Simulation summary

Within r2SCAN, a Bi substitutional on Se (next to 1 Cd and 3 Zn) in cadmium zinc selenide CdZnSe2 in C2, no. 5 (1 in 18) is found to have an a-axis length of 5.898 angstrom, a unit cell dimension b of 17.83 angstrom, a cell parameter along the c axis of 5.955 angstrom, an average nearest-neighbor distance at the 4-coordinate dopant site of 2.707 angstrom and a ΔV_atom/V_atom of 1.800 %.
Within HSE06, Mg2Cd3SSe4 in R3m, no. 160 is found to have an a-axis length of 4.251 angstrom, a cell parameter along the c axis of 52.11 angstrom, a crystal density of 4.483 g/cm3, a mean nearest-neighbour distance of 2.585 angstrom and a minimum interatomic distance of 2.540 angstrom.
Pb8Sn8Se4SbTe11 in R3m, no. 160 was studied in r2SCAN, where its a-axis length equals 8.951 angstrom and its cell parameter along the c axis equals 44.13 angstrom.
A Zn substitutional on Al in orthorhombic AgAlO2 (1 in 8) was studied in r2SCAN, where its a-axis length equals 5.432 angstrom, its unit cell dimension b equals 6.974 angstrom, its cell parameter along the c axis equals 5.413 angstrom, its average nearest-neighbor distance at the 4-coordinate dopant site equals 1.941 angstrom and its ΔV_atom/V_atom equals 0.663 %.
Within r2SCAN, a Pb substitutional on Ag (site 1 of 2) in intermetallic CoAg in P3m1, no. 156 (1 in 18) is found to have an a-axis length of 2.783 angstrom, a cell parameter along the c axis of 8.792 angstrom, an average nearest-neighbor distance at the 12-coordinate dopant site of 2.994 angstrom and a ΔV_atom/V_atom of 4.200 %.
intermetallic PdAg15 in P-6m2, no. 187 was studied in r2SCAN, where its a-axis length equals 5.788 angstrom and its cell parameter along the c axis equals 9.487 angstrom.
Pb3Sn2S3Te2 in Cm, no. 8 was studied in PBEsol, where its a-axis length equals 7.420 angstrom, its unit cell dimension b equals 4.283 angstrom, its cell parameter along the c axis equals 17.61 angstrom, its crystal density equals 7.256 g/cm3, its mean nearest-neighbour distance equals 2.951 angstrom and its average distance between Te and its 6 nearest neighbours equals 3.154 angstrom.
CsThS2F in P21/m, no. 11 was studied in r2SCAN, where its a-axis length equals 8.374 angstrom, its unit cell dimension b equals 4.221 angstrom, its cell parameter along the c axis equals 9.441 angstrom, its crystal density equals 4.678 g/cm3, its mean nearest-neighbour distance equals 2.585 angstrom and its conventional unit cell angle β equals 107.6 °.
A F substitutional on O (5-fold site) in magnesium iron oxide Mg6FeO8 in Fm-3m, no. 225 (1 in 16) was studied in PBEsol, where its a-axis length equals 8.379 angstrom, its average nearest-neighbor distance at the 5-coordinate dopant site equals 2.204 angstrom and its ΔV_atom/V_atom equals 0.921 %.
Within r2SCAN, a Zn substitutional on Cu in strontium lanthanum copper telluride SrLaCuTe3 in Cmcm, no. 63 (1 in 6) is found to have an a-axis length of 4.434 angstrom, a unit cell dimension b of 14.63 angstrom, a cell parameter along the c axis of 12.00 angstrom, an average nearest-neighbor distance at the 4-coordinate dopant site of 2.685 angstrom and a ΔV_atom/V_atom of 0.362 %.
TaMo3Se6Te2 in P-6m2, no. 187 was studied in r²SCAN+D3(BJ), where its a-axis length equals 3.355 angstrom and its cell parameter along the c axis equals 26.88 angstrom.
Ag substituting for In in ZnIn2 in Fm-3m (1 in 16) was studied in r2SCAN, where its a-axis length equals 6.507 angstrom, its average nearest-neighbor distance at the 4-coordinate dopant site equals 2.776 angstrom and its ΔV_atom/V_atom equals -1.584 %.